Cu2HgGeSe2Te2 (space group Fmm2), -0.8% biaxial strain in the (010) plane by r2SCAN+SOC → density of states within about 0.2 eV of the Fermi level 0.052 states/eV per atom
BaCo2C2 (space group I4/mmm) by PET-OMat-S (machine-learned potential) → shear modulus (Hill average) 80.67 GPa, Young's modulus (Hill average) 196.7 GPa, elastic constant C11 279.1 GPa, elastic constant C12 85.25 GPa, elastic constant C13 40.46 GPa, elastic constant C33 190.6 GPa